Simulation summary

BEEF-vdW run on (100)-oriented Au3Ni4 surface (space group I4/mmm), 5.5 Å film finished: density of states within about 0.2 eV of the Fermi level = 1.554 states/eV per atom, spin polarisation near the Fermi level = -75.47 %, largest spin moment on one atom = 0.679 μB
DFT-HSE06 run on SrHfP2 (space group R3m), (11-20) surface, 11.5 Å film finished: electron affinity = 3.18 eV
DFT-PBEsol run on (10-11)-oriented Au5In2Sb2 surface (space group P-3m1), 13.7 Å film finished: work function = 4.56 eV
PET-OMAD-S (machine-learned potential) run on Ag3Al (space group C2/c), neutral Al on the Ag site (next to 9 Ag and 3 Al), 32-atom cell, Ag-rich finished: formation energy = 0.13 eV
HSE03 run on Pt3B (space group P2221), C substituting for B, 1 in 8 finished: density of states within about 0.4 eV of the Fermi level = 0.357 states/eV per atom
HSE06+D3 run on ordered W0.5Mo0.5S1.5Se0.5 (space group Pmn21) finished: volume = 18.4 Å³ per atom
DFT (LDA) run on sodium hexachlorozirconate (space group R-3), two-dimensional crystal, 1 layer (remark: doubtful) finished: electron effective mass = 2.12 electron masses
DFT-r2SCAN run on (0001)-oriented ordered YGa1.5Al1.5 surface (space group R-3m), 9.3 Å film finished: work function = 3.60 eV